Calculated properties

When Ba3LaMg4 (space group P4/mmm) is calculated with r²SCAN (remark: metallic, and in good metals electrons carry most of the heat), the Pugh's ductility index (B/G) is 1.51, the longitudinal sound velocity is 3.26 km s⁻¹, the S-wave velocity VS is 1.94 km s⁻¹, the average sound velocity is 2.14 km s⁻¹, the Debye temperature is 188 K and the glass limit of κ_lat is 0.34 W/(m·K).
We ran r2SCAN+rVV10 on Ba₅Zn₃ (space group P4/mmm) (remark: metallic, and in good metals electrons carry most of the heat) and found that its Pugh's ductility index (B/G) is 1.55, its longitudinal sound velocity is 2.57 km s⁻¹, its S-wave velocity VS is 1.51 km s⁻¹, its average sound velocity is 1.68 km s⁻¹, its Debye temperature is 146 K and its glass limit of κ_lat is 0.27 W/(m·K).
We ran r²SCAN on Ag₂HgGeS₄ (space group Pc) and found that its Pugh's ductility index (B/G) is 3.78, its longitudinal sound velocity is 3.73 km s⁻¹, its S-wave velocity VS is 1.65 km s⁻¹, its average sound velocity is 1.86 km s⁻¹, its Debye temperature is 194 K and its glass limit of κ_lat is 0.48 W/(m·K).
We ran r²SCAN on HfTaCo₂Ir₂Zn₂ (space group P4̄m2) (remark: metallic, and in good metals electrons carry most of the heat) and found that its Pugh's ductility index (B/G) is 2.83, its longitudinal sound velocity is 4.60 km s⁻¹, its S-wave velocity VS is 2.25 km s⁻¹, its average sound velocity is 2.53 km s⁻¹, its Debye temperature is 310 K and its glass limit of κ_lat is 0.86 W/(m·K).
When La₅Si₂As₂ (space group Cmce) is calculated with r2SCAN+rVV10 (remark: metallic, and in good metals electrons carry most of the heat), the Pugh's ductility index (B/G) is 2.28, the longitudinal sound velocity is 4.18 km s⁻¹, the S-wave velocity VS is 2.20 km s⁻¹, the average sound velocity is 2.46 km s⁻¹, the Debye temperature is 242 K and the glass limit of κ_lat is 0.52 W/(m·K).
When MgPd5In4 (space group P4/mmm) is calculated with r²SCAN (remark: metallic, and in good metals electrons carry most of the heat), the Pugh's ductility index (B/G) is 3.65, the longitudinal sound velocity is 4.19 km s⁻¹, the S-wave velocity VS is 1.88 km s⁻¹, the average sound velocity is 2.12 km s⁻¹, the Debye temperature is 244 K and the glass limit of κ_lat is 0.66 W/(m·K).
We ran r²SCAN on RbBaPO₄ (space group Pnma) and found that its Pugh's ductility index (B/G) is 1.98, its longitudinal sound velocity is 4.62 km s⁻¹, its S-wave velocity VS is 2.53 km s⁻¹, its average sound velocity is 2.82 km s⁻¹, its Debye temperature is 333 K and its glass limit of κ_lat is 0.84 W/(m·K).
When BaBiMgF7 (space group P21/c) is calculated with r²SCAN, the Pugh's ductility index (B/G) is 2.24, the longitudinal sound velocity is 3.68 km s⁻¹, the S-wave velocity VS is 1.95 km s⁻¹, the average sound velocity is 2.18 km s⁻¹, the Debye temperature is 265 K and the glass limit of κ_lat is 0.70 W/(m·K).